{"formula": "Hf3AgTe", "sg": "Cmcm", "xc": "r2SCAN+rVV10", "formation energy [eV/atom]": -0.19}
{"formula": "Sc5Sb3O12", "sg": "I-43m", "xc": "r²SCAN", "formation energy [eV/atom]": -2.81}
{"formula": "Mg3FeO4", "sg": "Pm-3m, no. 221", "xc": "r²SCAN", "formation energy [eV/atom]": -2.52}
{"formula": "LiSn2Te3", "sg": "P4/mmm, no. 123", "xc": "r2SCAN+rVV10", "formation energy [eV/atom]": -0.44}
{"formula": "Tl3VO4 (thallium(I) orthovanadate)", "sg": "P63, no. 173", "xc": "r2SCAN+rVV10", "formation energy [eV/atom]": -1.70}
{"formula": "Na4Ag2MnCl8", "sg": "P4/nmm, no. 129", "xc": "r2SCAN+rVV10", "formation energy [eV/atom]": -1.65}
{"formula": "Ta3Co2Au3", "sg": "P4/mmm, no. 123", "xc": "r²SCAN", "formation energy [eV/atom]": -0.12}
{"formula": "CaIr2O6", "sg": "P-31m", "xc": "r²SCAN", "formation energy [eV/atom]": -1.40}
{"formula": "LiMgTiTaO6", "sg": "R3, no. 146", "xc": "r²SCAN", "formation energy [eV/atom]": -3.06}
{"formula": "Mo3N2", "sg": "R-3m, no. 166", "xc": "r²SCAN", "formation energy [eV/atom]": -0.43}
{"formula": "Lu2Bi2In2S9", "sg": "P21/m", "xc": "r2SCAN+rVV10", "formation energy [eV/atom]": -1.17}
{"formula": "Li6YN3", "sg": "C2/m, no. 12", "xc": "HSE06", "formation energy [eV/atom]": -0.62}